{"formula": "(10-11)/(10-11) symmetric tilt interface with common [1-210] axis between two grains of hcp Ti", "xc": "PBEsol", "remark": "the same calculation in r2SCAN missed its lab check; sensitive to the k-points", "grain boundary energy [J/m²]": 0.124}
{"formula": "symmetric Σ25 (710) [001] tilt boundary in bcc tungsten", "xc": "RPBE", "remark": "the same calculation in r2SCAN missed its lab check", "grain boundary energy [J/m²]": 2.004}
{"formula": "the Σ25 (430)[001] symmetric tilt grain boundary in CsCl-type RhAl", "xc": "PBEsol", "remark": "not checked against measurements; may depend on the cell's size", "grain boundary energy [J/m²]": 1.453}
{"formula": "Σ61 (11 1 0)[001] symmetric tilt grain boundary in bcc Mo", "xc": "RPBE", "remark": "the same calculation in r2SCAN missed its lab check; may depend on the cell's size", "grain boundary energy [J/m²]": 1.264}
{"formula": "the (338)[1-10] symmetric tilt grain boundary in C11b WSi2", "xc": "RPBE", "remark": "not checked against measurements; a lower structure may exist", "grain boundary energy [J/m²]": 2.070}
{"formula": "Σ29 (520)[001] symmetric tilt grain boundary in fluorite NiSi2", "xc": "RPBE", "remark": "not checked against measurements; a lower structure may exist; may depend on the cell's size", "grain boundary energy [J/m²]": 0.870}
{"formula": "Σ3(774)/(558)[1-10] asymmetric tilt boundary of body-centered cubic tantalum", "xc": "PBEsol", "remark": "the same calculation in r2SCAN missed its lab check; may depend on the cell's size", "grain boundary energy [J/m²]": 1.374}
{"formula": "the (-122) twin boundary in monoclinic HfO2", "xc": "r²SCAN", "remark": "not checked against measurements", "grain boundary energy [J/m²]": 1.038, "excess volume per area [Å]": -0.02}
{"formula": "the asymmetric 43.2° grain boundary (5 -8 4)/(-10 -2 1) (Σ35) in fcc Al", "xc": "RPBE", "remark": "not checked against measurements; a lower structure may exist; sensitive to the k-points", "grain boundary energy [J/m²]": 0.57}
{"formula": "Σ67 (337)[1-10] symmetric tilt grain boundary in rock-salt TaC", "xc": "r²SCAN", "remark": "not checked against measurements", "grain boundary energy [J/m²]": 2.389, "excess volume per area [Å]": 0.38}
{"formula": "the asymmetric 41.0° grain boundary (1 -11 7)/(3 -3 1) (Σ57) in CsCl-type RuAl", "xc": "PBEsol", "remark": "not checked against measurements", "grain boundary energy [J/m²]": 1.8}
{"formula": "the Σ21 (4-21)[11-2] symmetric tilt grain boundary in fcc Ag", "xc": "r²SCAN", "remark": "this method missed its lab check", "grain boundary energy [J/m²]": 0.502, "excess volume per area [Å]": 0.28}
{"formula": "the Σ3 (55-1)/(117)[1-10] asymmetric tilt grain boundary in rock-salt MgO", "xc": "PBEsol", "remark": "not checked against measurements", "grain boundary energy [J/m²]": 2.148}
{"formula": "the Σ5 (430)/(100)[001] asymmetric tilt grain boundary in diamond-cubic C", "xc": "r²SCAN", "remark": "not checked against measurements", "grain boundary energy [J/m²]": 2.986, "excess volume per area [Å]": 0.11}
{"formula": "the asymmetric 50.1° grain boundary (2 -3 0)/(-2 8 -7) (Σ39) in L12 Al3Sc", "xc": "r²SCAN", "remark": "not checked against measurements", "grain boundary energy [J/m²]": 1.18}
{"formula": "CsCl-type NiAl with a Σ3 (55-1)/(117)[1-10] asymmetric tilt grain boundary", "xc": "RPBE", "remark": "not checked against measurements; a lower structure may exist", "grain boundary energy [J/m²]": 0.617}
{"formula": "(-9 16 -7)/(-1 1 0) asymmetric tilt grain boundary with a 25.9° misorientation about [111] in fcc Rh", "xc": "r²SCAN", "remark": "not checked against measurements", "grain boundary energy [J/m²]": 1.64}
{"formula": "asymmetric 33.6° grain boundary (-2 -13 5)/(-3 -3 2) (Σ33) in bcc Nb", "xc": "r²SCAN", "remark": "not checked against measurements", "grain boundary energy [J/m²]": 1.21}
{"formula": "Σ19 (331)[1-10] symmetric tilt grain boundary in fluorite CoSi2", "xc": "RPBE", "remark": "not checked against measurements; may include another fault beside the boundary; a lower structure may exist", "grain boundary energy [J/m²]": 0.725}
{"formula": "symmetric (401)[010] tilt boundary of a rutile SnO2 bicrystal", "xc": "HSE06", "remark": "not checked against measurements; a lower structure may exist", "grain boundary energy [J/m²]": 1.422}
{"formula": "(312) twin boundary in θ-CuAl2", "xc": "RPBE", "remark": "not checked against measurements", "grain boundary energy [J/m²]": 0.289}
{"formula": "MnP-type NiSi 111° (1 0 1)/(-5 -3 1) asymmetric GB", "xc": "r²SCAN", "remark": "not checked against measurements", "grain boundary energy [J/m²]": 1.12}
{"formula": "hcp-Ru (31-41) twin GB", "xc": "r²SCAN", "remark": "this method missed its lab check", "grain boundary energy [J/m²]": 2.029, "excess volume per area [Å]": 0.30}
{"formula": "(10-13)[1-210] symmetric tilt grain boundary in AlB2-type TiB2", "xc": "PBEsol", "remark": "not checked against measurements", "grain boundary energy [J/m²]": 2.734}
{"formula": "Σ3 (112)[1-10] symmetric tilt grain boundary in diamond-cubic Ge", "xc": "HSE06", "remark": "not checked against measurements", "grain boundary energy [J/m²]": 0.330}
{"formula": "Σ97 (940)[001] symmetric tilt grain boundary in fcc Cu", "xc": "RPBE", "remark": "the same calculation in r2SCAN missed its lab check", "grain boundary energy [J/m²]": 0.866}
{"formula": "Σ39 (111) twist grain boundary in diamond-cubic Si", "xc": "PBEsol", "remark": "not checked against measurements", "grain boundary energy [J/m²]": 0.517}
{"formula": "(11-23) twin in WC-type MoP", "xc": "r²SCAN", "remark": "not checked against measurements", "grain boundary energy [J/m²]": 1.920, "excess volume per area [Å]": 0.34}
{"formula": "Σ5 (310)[001] symmetric tilt grain boundary in rutile TiO2", "xc": "HSE06", "remark": "not checked against measurements; may depend on the cell's size", "grain boundary energy [J/m²]": 0.985}
{"formula": "boundary of a (11-20) twin in WC (structure type WC)", "xc": "RPBE", "remark": "not checked against measurements", "grain boundary energy [J/m²]": 2.536}
{"formula": "Σ33 (714)[11-2] symmetric tilt grain boundary in rock-salt TiN", "xc": "PBEsol", "remark": "not checked against measurements", "grain boundary energy [J/m²]": 2.536}
{"formula": "hcp Hf bicrystal boundary of symmetric tilt type, GB plane (11-21), tilt axis [1-100]", "xc": "r²SCAN", "remark": "this method missed its lab check", "grain boundary energy [J/m²]": 0.418, "excess volume per area [Å]": -0.04}